* scheelite-type LuVO4 (I41/a): r²SCAN+U density 7.09 g/cm³, energy above competing phases 19 meV/atom [measured: LuVO4 (zircon type, I41/amd): density 6.23 g/cm³]
* Ta11WB6 (Cm): r²SCAN density 15.36 g/cm³, energy above competing phases 57 meV/atom, cohesive energy 7.94 eV/atom, states at Fermi level 0.48 per eV per atom
* h-BN-type ZnO: r²SCAN density 5.97 g/cm³, energy above competing phases 59 meV/atom, cohesive energy 3.73 eV/atom [measured: ZnO (P63mc): cohesive energy 728.18 kJ/mol (standard enthalpy of atomisation at 298 K); ZnO (zincite, P63mc): density 5.68 g/cm³ (from specific gravity)]
* K2CuBi (Cmcm): r²SCAN density 4.27 g/cm³, energy above competing phases 71 meV/atom, cohesive energy 2.28 eV/atom
* Sc2InAs3O12 (#74): r²SCAN density 4.89 g/cm³, energy above competing phases 12 meV/atom, cohesive energy 5.12 eV/atom
* Al7Cu24As (#221): r²SCAN density 7.64 g/cm³, energy above competing phases 39 meV/atom, cohesive energy 3.95 eV/atom, states at Fermi level 0.25 per eV per atom
* PdCs2Sb2 (#63): r²SCAN+rVV10 density 5.53 g/cm³, energy above competing phases 159 meV/atom, cohesive energy 2.77 eV/atom, states at Fermi level 0.85 per eV per atom
* BaSc3Ru2Ge (I4/mmm): r²SCAN density 5.69 g/cm³, energy above competing phases 258 meV/atom, cohesive energy 4.80 eV/atom, states at Fermi level 0.50 per eV per atom